Computed values

| crystal | space group | case | functional | result |
|---|---|---|---|---|
| Cu3Au-type MnPd₃ | - | (111) face, slab thickness = 4.4 Å | PBEsol+SOC | total magnetic moment per atom 1.20 Bohr magnetons per atom |
| Mo₄NbW₂ | No. 69 | - | MVS | mean density of states in a window of roughly ±0.2 eV centred on E_F 0.441 states/eV per atom |